First-principles data

diffusion of the pair of substitutional Ni and a vacancy on Si sites in bulk C54 TiSi2 by PBEsol (remark: not checked against measurements) => migration barrier 0.80 eV
ZrC in Fm-3m, Si diffusion by exchange with a vacancy, substitutional on the C site, paired with V_C by RPBE on r2SCAN geometries (remark: not checked against measurements; activation energies built on it missed their lab check) => migration barrier (in all three dimensions) 2.47 eV, top of the highest hop in which the guest moves (above the lowest guest-vacancy pair) 2.47 eV
RuSi in Pm-3m, Si migration by the vacancy mechanism, self-diffusion by r2SCAN (remark: not checked against measurements; activation energies built on it missed their lab check) => migration barrier (in all three dimensions) 1.91 eV
AlTi2N in P63/mmc, Pt interstitial migration by RPBE on r2SCAN geometries (remark: not checked against measurements) => migration barrier (within the (001) plane) 0.28 eV, solution energy at the highest saddle (against bulk Pt) 0.50 eV
diffusion of the interstitial O along the coincidence interface of C54 TiSi2(001) with Ru(0001), matched at 1:3 surface cells, rotated by 29.9°, Ru strained by 2% and 1.4%, with a the shortest axis and c the longest by RPBE (remark: the same calculation in r2SCAN missed its lab check; an idealized interface) => migration barrier (along [110]) 0.53 eV, migration barrier (in the plane, perpendicular to [110]) 0.53 eV, migration barrier in the easiest direction minus the bulk's 0.18 eV, migration barrier in the easiest direction minus the bulk's, plus the segregation energy -0.38 eV
Ta2AlC in P63/mmc, Mn migration by the vacancy mechanism, on Al's site, paired with a vacancy of Al by optB86b-vdW on r2SCAN geometries (remark: not checked against measurements; activation energies built on it missed their lab check) => migration barrier (within the (001) plane) 0.83 eV, top of the highest hop in which the guest moves (above the lowest guest-vacancy pair) 0.83 eV
TaC in Fm-3m, Sb migration by the interstitial mechanism by optB86b-vdW on r2SCAN geometries (remark: not checked against measurements) => migration barrier (in all three dimensions) 4.32 eV, solution energy at the highest saddle (against bulk Sb) 17.27 eV, energy of the true interstitial above the lowest form, where it takes a host atom's site 3.37 eV, migration barrier as a true interstitial, never resting on a host atom's site 1.13 eV
AlRh in Pm-3m, Au diffusion by exchange with a vacancy, substitutional on the Rh site, paired with V_Rh by RPBE on r2SCAN geometries (remark: not checked against measurements; an upper bound; activation energies built on it missed their lab check) => migration barrier (in all three dimensions) 3.22 eV, top of the highest hop in which the guest moves (above the lowest guest-vacancy pair) 2.12 eV